Calculated properties

r2SCAN run on Cr16Si2Al9 (C2/m), short dopant–dopant distance finished: N(E) within ~0.4 eV of E_F = 0.663 states/eV per atom, pairwise interaction energy ΔE_int (positive = repulsive) = 0.135 eV
r²SCAN+SOC run on LaZn2Al2 (I4/mmm) finished: N(E) within ~0.4 eV of E_F = 0.298 states/eV per atom
SG4 run on ThAsS (P4/nmm) (remark: doubtful) finished: N(E) within ~0.4 eV of E_F = 0.407 states/eV per atom
PBEsol run on Fe2TlSe2 (I4/mmm), Co substituting for Fe, 1 in 10 finished: N(E) within ~0.4 eV of E_F = 0.706 states/eV per atom, spin polarization near E_F = 0.24 %, total spin magnetic moment of the cell = 26.51 μ_B, largest local spin magnetic moment μ_spin = 2.593 μ_B
HSE06 run on RuCo2PtAl4 (Cmmm) finished: N(E) within ~0.4 eV of E_F = 0.222 states/eV per atom
r2SCAN run on ScZrSi (P31m), Ge substitutional on Si (next to 6 Sc and 3 Zr), site fraction 1/18 finished: N(E) within ~0.4 eV of E_F = 0.995 states/eV per atom
PBEsol run on TiIn3 (I4/mmm), neutral In-on-Ti antisite, 36-atom cell finished: N(E) within ~0.4 eV of E_F = 0.502 states/eV per atom
LDA run on Ga8N3As4Sb (P3m1), Si substitutional on As (site 2 of 4), x_Si = 25% finished: N(E) within ~0.4 eV of E_F = 0.171 states/eV per atom
PBEsol run on BaPd2SnSb (P-1) finished: N(E) within ~0.4 eV of E_F = 0.519 states/eV per atom
vdW-DF2 run on Zr3V3C (Fd-3m), N substitutional on C, site fraction 1/4 finished: N(E) within ~0.4 eV of E_F = 1.219 states/eV per atom
OFR2 run on Ca3Cu2Ni2As4 (P-3m1), neutral Cu on the As site (4-fold site), 33-site supercell finished: N(E) within ~0.4 eV of E_F = 0.401 states/eV per atom
PBEsol run on La2PdCuGe2 (P-6m2) finished: N(E) within ~0.4 eV of E_F = 0.693 states/eV per atom
r2SCAN run on bismuth oxytelluride (I4/mmm), Pd substitutional on Bi, site fraction 1/10 finished: N(E) within ~0.4 eV of E_F = 0.219 states/eV per atom
rMS-RPBEl run on La2Rh2In3 (C2/m), Ga substitutional on In (next to 2 In, 6 La and 4 Rh), x_Ga = 16.7% finished: N(E) within ~0.4 eV of E_F = 0.628 states/eV per atom
PBEsol run on YNi2Al3 (P6/mmm), neutral Y-site vacancy (6-fold site), 36-site supercell finished: N(E) within ~0.4 eV of E_F = 0.460 states/eV per atom
PBEsol run on ZrFe2 (I41/amd), Sc substituting for Zr, under -1.5% of biaxial strain in the (001) plane, 1 in 8 finished: N(E) within ~0.4 eV of E_F = 0.953 states/eV per atom, spin polarization near E_F = -13.98 %, total spin magnetic moment of the cell = 22.86 μ_B, largest local spin magnetic moment μ_spin = 1.688 μ_B